Calculations on a C atom (in C6H18Cl2GeSbSi2; bonded to 3 H and Si; one of 6 alike) of the adsorbed product of the step O-GeCl3* + Sb(SiMe3)3 → O-GeCl2(Sb(SiMe3)2)* + SiMe3Cl (earlier: GeCl4 binds at O-H and loses Cl as HCl) on silanol-terminated SiO₂ (α-cristobalite, (101) face) with 4.9 single ≡Si–OH sites per nm² (surface coverage 0.61 nm⁻²) with r2SCAN on r2SCAN+rVV10 geometries (remark: the product may have lower forms; less sure, as electrons probably drifted into a level that the hole pulls down) yield a Bader charge of C (with the core hole, counting its charge) of -1.38 e and an adsorbate's gain of Bader electrons with the core hole (which overstates the charge transfer) of 0.07. With PBEsol ΔSCF on r2SCAN+rVV10 geometries, we obtain for a surface Cl atom (bonded to Al of the adsorbate; 2.4 Å above the adsorbate-free surface's top heavy atom) beside reacted AlMe2(OiPr) (split into C4H10AlClO (with Cl from the slab, with no bond to the surface) and CH3 (on Ge)) on Cl/Si₀.₅Ge₀.₅(100)-(2×1) with two Cl per dimer, one on each atom (surface coverage 0.82 nm⁻²) (remark: its lab check passed, but had no case like this; one random arrangement of the alloy; other products may be lower) a core-level Cl 2p3/2 binding energy (from the vacuum level of the adsorbate-free surface, calibrated to one measured line) of 204.42 eV.